Computed values

Q: What does hybrid DFT (HSE06) give for BaSr2TeSeS (P1) (2 + 2 superlattice)?
A: The hole mass (harmonic mean over directions) is 0.501 m_e.

Q: What does r²SCAN+D3(BJ) give for Zn2SeS (P-4m2) (superlattice with 1/1 periodicity)?
A: The hole mass (harmonic mean over directions) is 0.362 m_e.

Q: What does DFT (LDA) give for Li2Lu2Pd2SiGe (P3m1) (3 + 3 superlattice)?
A: The hole mass (harmonic mean over directions) is 0.241 m_e.

Q: What does DFT (PBEsol) give for LaLuV2O8 (I-4m2) (1 + 1 superlattice) (remark: doubtful)?
A: The hole mass (harmonic mean over directions) is 1.575 m_e.

Task: estimate the DFT (r2SCAN) result for Cd4MgHgSe4Te2 (Pmn21) (superlattice with 2/2 periodicity).
Answer: hole mass (harmonic mean over directions) 0.227 m_e

Q: What does DFT (PBEsol) give for RbCuC2 (P42/mmc) (remark: doubtful)?
A: The hole mass (harmonic mean over directions) is 1.070 m_e.

Q: What does AM05 give for Ba2CuAs (Fm-3m)?
A: The hole mass (harmonic mean over directions) is 0.295 m_e.

Task: estimate the SCAN+rVV10 result for LaBrClI (P-1) (superlattice with 2/2 periodicity).
Answer: hole mass (harmonic mean over directions) 1.344 m_e

Task: estimate the TPSS result for LiTaO2 (P63/mmc).
Answer: hole mass (harmonic mean over directions) 0.674 m_e

Q: What does rSCAN give for rock-salt CaO (Fm-3m)?
A: The hole mass (harmonic mean over directions) is 0.875 m_e.

Q: What does SCAN give for Rb2SrCaAs2 (P-4m2)?
A: The hole mass (harmonic mean over directions) is 1.091 m_e.

Q: What does DFT (r2SCAN) give for SrCaMo2O8 (P-1) (superlattice with 2/2 periodicity)?
A: The hole mass (harmonic mean over directions) is 2.389 m_e.

Q: What does DFT (PBEsol) give for LiCuSiS3 (P1) (superlattice with 1/1 periodicity) (remark: doubtful)?
A: The hole mass (harmonic mean over directions) is 0.692 m_e.

Task: estimate the DFT (r2SCAN) result for LiNaNb2Se6 (Amm2).
Answer: hole mass (harmonic mean over directions) 0.813 m_e

Q: What does DFT (r2SCAN) give for ZnCdC2N4 (P-3m1) (3 + 3 superlattice) (remark: doubtful)?
A: The hole mass (harmonic mean over directions) is 0.740 m_e.

Task: estimate the DFT (r2SCAN) result for Pb2HfZrO6 (Amm2) (superlattice with 1/1 periodicity).
Answer: hole mass (harmonic mean over directions) 0.602 m_e